First-principles data

r²SCAN+rVV10 run on non-crystalline Al2O3 with 7.2 surface OH groups per square nanometer, reaction C5HF6O2* + H2 → Hhfac + H* at a full inhibitor layer of hexafluoroacetylacetone (enol) (bound by Hhfac + OH* → C5HO2F6* + H2O; 2.7 per nm²), 1.11 nm² cell (remark: this method missed its lab check on layers' densities and losses; one patch of a glass that a learned potential made; the slab has a lower form) finished: transition-state energy (relative to the separated reactants) = 1.70 eV, largest barrier from a minimum on the path itself = 1.59 eV, reaction energy (from the separated reactants to the adsorbed products) = 1.68 eV, reaction energy (from the separated reactants to the separated products) = 2.34 eV, desorption energy of the gaseous product = 0.66 eV
RPBE//r²SCAN+rVV10 run on hydroxylated α-cristobalite SiO2(101) with 4.9 single silanols per nm², reaction O-GaMe2* + O3 → O-GaMe(CH2-OOOH)* (oxidant's insertion; following O-H* + GaMe3 → O-GaMe2* + CH4; the grafted Ga is bonded to one O and one OH of the surface), 1.63 nm² cell (remark: not checked against measurements; one determinant describes ozone poorly) finished: transition-state energy (relative to the separated reactants) = 0.99 eV, reverse barrier = 2.31 eV
r²SCAN+rVV10 run on glassy HfO2, reaction Hf-O + CH3OH → Hf-OCH3 + H-O of one molecule with one Hf-O bond, at one 2.4 Å bond picked for a low transition state, with the attacked Hf bonded to 6 O, and the leaving O to 4 Hf at angles of 88°, 122° and 132° to the bond (remark: barely checked against measurements; a learned potential made the glass; other bonds change too; probably about 0.2 eV too low, to judge by coupled cluster on molecules; the search is unsure in glasses with a metal; the attacked bond doesn't fully break) finished: transition-state energy (relative to the free gas and the empty glass) = 0.69 eV, activation barrier (from the molecule's lowest state beside the bond) = 0.90 eV
HSE06-D3(BJ)//r²SCAN+rVV10 run on NH2/NH-terminated amorphous Si3N4 (4.3 NH2/nm², 4.3 NH/nm²), reaction N-H* + Hf(NMe2)4 → N-Hf(NMe2)3* + HNMe2 (Hf(NMe2)4 = tetrakis(dimethylamido)hafnium), 1.16 nm² cell (remark: r2SCAN+rVV10 missed its lab check on barriers; crowded by its periodic images; its edge-sharing tetrahedra may be unusually reactive; one patch of a glass that a learned potential made; the slab has a lower form) finished: transition-state energy (relative to the separated reactants) = -0.93 eV
rev-vdW-DF2//r²SCAN+rVV10 run on bare ruthenium(0001), reaction Hf(NO3)4 → HfN4O12* (with its ring open) at a full inhibitor layer of acetic acid (bound by AcOH → C2H3O2* + ½ H2; 7.6 per nm²), 1.57 nm² cell (remark: not checked against measurements; an inhibitor lifts off the surface, over an unknown barrier; includes a rearrangement of the surface; the inhibitors move aside, over an unknown barrier) finished: transition-state energy (relative to the separated reactants) = -0.19 eV
r²SCAN+rVV10 run on bare tungsten(110), reaction HfCl4 → HfCl3* + Cl* at a full inhibitor layer of butanal (bound by butanal → C4H7O* + ½ H2; 4.0 per nm²), less one molecule per cell,, 1.48 nm² cell (remark: not checked against measurements) finished: transition-state energy (relative to the separated reactants) = -2.31 eV, activation barrier (from the adsorbed state) = 0.06 eV, shift of the transition-state energy by the inhibitor (inhibited less uninhibited surface, each at its best site) = 0.71 eV, reaction energy (from the separated reactants to the adsorbed products) = -2.69 eV
optB88-vdW//r²SCAN+rVV10 run on bare copper(111), reaction RuO4 → RuO4* (between the inhibitors) at a full inhibitor layer of benzotriazole (bound by benzotriazole → C6H4N3* + ½ H2; 4.7 per nm²), 1.48 nm² cell (remark: not checked against measurements; the inhibitors move aside, over an unknown barrier; the top may be a constrained point on the way into the layer) finished: transition-state energy (relative to the separated reactants) = 0.83 eV
rev-vdW-DF2//r²SCAN+rVV10 run on bare Mo(110), reaction MoO2Cl2 → MoO2Cl* + Cl* at a full inhibitor layer of aniline (bound by aniline → C6H6N* + ½ H2; 2.6 per nm²), less one molecule per cell,, 1.54 nm² cell (remark: not checked against measurements) finished: transition-state energy (relative to the separated reactants) = -4.96 eV, activation barrier (from the adsorbed state) = 0.15 eV, reaction energy (from the separated reactants to the adsorbed products) = -5.02 eV